Simulation summary

DFT-PBE run on hexagonal CaCdSn in No. 189 finished: volume = 27.1 Å³/atom
DFT-PBE run on rhombohedral Sn3Si5 in No. 160, -2% biaxial strain in the (0001) plane finished: energy relative to the unstrained cell = 9.448 meV/atom, mean in-plane stress, positive in tension = -3.014 GPa
DFT-PBE run on rhombohedral Hf2BO in No. 166 finished: calculated band gap = 0.00 eV
DFT-PBE run on monoclinic IrNi3Si4 in No. 6, -1% biaxial strain in the (100) plane finished: density of states within about 0.2 eV of the Fermi level = 0.278 states/eV per atom, mean in-plane stress, positive in tension = -2.390 GPa
DFT-PBE run on tetragonal WSe3 in No. 129 finished: volume = 38.1 Å³/atom
DFT-PBE run on AlGaP2 in P-4m2 (remark: doubtful) finished: electron effective mass = 0.36 m_e
DFT-PBEsol run on Mo2SSe2Te in P3m1, -0.75% biaxial strain in the (0001) plane finished: electron effective mass = 0.53 m_e
DFT-PBE run on monoclinic GaAl2N2Sb in No. 4 finished: mean distance from the Sb site to its 4 nearest neighbours = 2.672 Å
rev-vdW-DF2 run on trigonal InBiS2 in No. 156, on the lattice of AgBiS2 finished: density of states within about 0.2 eV of the Fermi level = 0.696 states/eV per atom, mean Fermi velocity = 2.997 10⁵ m/s
PBE+U run on rhombohedral SrNi2HfO6 in No. 167 finished: formation energy = -2.31 eV/atom
HSE06@PBE run on Hf2ZrS6, sheet, -1% biaxial strain in its plane finished: ionization potential = 6.78 eV
DFT-PBE run on FeNiCu3Al5 in Cm finished: lattice constant a = 7.060 Å, lattice constant b = 4.068 Å, lattice constant c = 9.930 Å, β of the conventional cell = 90.00 °
DFT-PBEsol run on LiMn2O3 in C2/c, +1% biaxial strain in the (100) plane (remark: not the ground state) finished: longest distance from Li to its first shell of neighbours = 2.158 Å, strain normal to the (100) plane = -0.966 %
DFT-r2SCAN run on Ta3Hg in Pm-3m finished: density of states within about 0.2 eV of the Fermi level = 1.215 states/eV per atom, mean Fermi velocity = 3.730 10⁵ m/s
DFT-PBEsol run on orthorhombic TiSnSi2O8 in No. 71, on the lattice of SnGeSi2O8 finished: hole mass (harmonic mean over directions) = 1.509 m_e
rev-vdW-DF2 run on monoclinic NiAsS3 in No. 12 finished: volume = 18.3 Å³/atom